First-principles data

crystal & system & functional & remark & minimum segregation energy over all sites, referenced to an interstitial site in bulk CuAl2 (negative = attractive) [eV] \\
\hline
interstitial N at the Σ5 (310)[001] symmetric tilt grain boundary in θ-CuAl2 & Γ = 1/0.91 atoms/nm² & PBEsol & not checked against measurements & -0.16 \\